DFT results

nickel cobalt sulfide (I4₁/amd, tetragonal)
functional: r2SCAN meta-GGA
density of states N(E) averaged over approximately E_F ± 0.4 eV: 0.496 states/eV per atom

TiMoSi₂ (Pmn2₁, orthorhombic), Si_Ti[0], 32-atom supercell
functional: DFT (PBE)
density of states N(E) averaged over approximately E_F ± 0.4 eV: 0.582 states/eV per atom

HfGa2-type TiAl₂, Mo_Ti, site fraction 1/8
functional: DFT (PBEsol)
density of states N(E) averaged over approximately E_F ± 0.4 eV: 0.498 states/eV per atom

TaVO₄ (Cmmm, orthorhombic), Cl_O (next to 1 Ta and 2 V), doped with 6.25% chlorine
functional: DFT (PBEsol)
density of states N(E) averaged over approximately E_F ± 0.4 eV: 0.398 states/eV per atom
DOS spin polarization near E_F: 70.76 %
total spin moment m_s of the cell: 8.816 μ_B
maximum spin magnetic moment on a single atom: 1.462 μ_B